Calculations on a polar Pca2_1 Hf0.5Zr0.5O2(001) slab between the (110) faces of two molybdenum electrodes shorted together (8 cation planes thick, ordered alloy, bcc Mo strained to fit the film, abrupt single-domain model, polarization counted from cubic fluorite, with Ta in place of the metal of the electrode's first plane at its top interface, at the top electrode) with PBEsol on r²SCAN+rVV10 geometries (remark: the same calculation in r2SCAN+rVV10 missed its lab check; includes any change in the interface's bonding) yield an electron barrier change ΔΦn upon polarization switching (away from the electrode minus toward it) of 0.08 eV. Calculations on the reaction Si2H6* + F* → SiH3SiH2* + HF* on Ru/Si-terminated CsCl-type RuSi(110) precovered with 12.3 F per nm² (0.97 nm² cell) with optB88-vdW//rev-vdW-DF2 (remark: the same calculation in rev-vdW-DF2 missed its lab check on clean surfaces' barriers; the layer has a lower arrangement that the search missed; the surface itself rearranges; the layer rearranges into a lower form than its reference; may include a further rebuilding of the surface; only an estimate, as no saddle converged; it binds differently on the clean surface) yield a difference in gas-referenced transition-state energy between the covered and clean surfaces (covered − clean) of 2.50 eV. Calculations on the C-Mg pair (C_i–Mg_C) in carbon (Fd-3m) (charge -1, spin 1/2, about Cs symmetry, nucleus: C with 4 C at 1.38 to 1.55 Å, 1.38 Å from the atom with the most spin) with hybrid DFT (HSE06) yield a principal ¹³C hyperfine coupling constant of smallest magnitude of -22.9 MHz, a middle principal component of the carbon-13 HFC tensor (ordered by magnitude) of -24.7 MHz, a largest-magnitude principal component of the carbon-13 HFC tensor of -29.0 MHz and a core polarisation term of the ¹³C isotropic HFCC of 3.08 MHz. Calculations on the gas-phase dissociative ionization e⁻ + Cu(nacnac)(NCMe) → Cu(NCMe) + nacnac⁺ (rearranged) + 2 e⁻ (NCMe: acetonitrile, nacnac: N,N'-dimethyl-2,4-pentanediiminato) with PBE0-D3(BJ)//ωB97X-D3(BJ) (remark: not checked against measurements) yield a reaction threshold energy from thermochemistry at 0 K of 8.32 eV. With HSE06 on r²SCAN+rVV10 geometries, we obtain for perovskite BaTiO3 with 1 Sc_Ti and 1 Nb_Ti substitutions in 8 formula units (lowest arrangement found, stress-free, space group Cm) (remark: not checked against measurements) a computed VBM–CBM gap of 3.46 eV. With r²SCAN on HSE06 geometries, we obtain for F on O's site next to P on Si's site in Si2N2O (Cmc21) (charge -1, spin 1/2, about C1 symmetry, nucleus: Si with 1 O at 1.63 Å and 3 N at 1.71 to 1.75 Å, 3.09 Å from the atom with the most spin) (remark: this charge is never the stable one; the isotropic part lacks core polarization) an isotropic hyperfine interaction with the ²⁹Si nucleus of -92.3 MHz and an axial component b of the ²⁹Si hyperfine tensor (A∥ = a + 2b) of -3.92 MHz. With DFT (PBEsol), we obtain for the band of the symmetric Si-C stretch of CH3 bonded to Si (one mode per cell) at the reacting site after the step SiMe3(NMe2) → SiMe3* + NMe2* on clean Cu(110) (1.1 nm² cell) (remark: not checked against measurements; the product may have lower forms) an infrared intensity per cell for polarization perpendicular to the surface of 6.0 km/mol. Calculations on the band of the antisymmetric Ru-C stretch of CH bonded to two C and Ru (mixed with the skeletal bend at CH bonded to two C and Ru; one mode per cell) at the reacting site before the step O-Ru(C5H5)* + HCOOH → O-Ru(O2CH)* + CpH (earlier: RuCp2 binds at O-H and loses Cp as CpH) on Q³ α-cristobalite SiO2(101) surface (4.9 SiOH nm⁻²) (1.6 nm² cell) with r²SCAN+rVV10 (remark: not checked against measurements) yield an infrared intensity per cell for polarization perpendicular to the surface of 1.1 km/mol.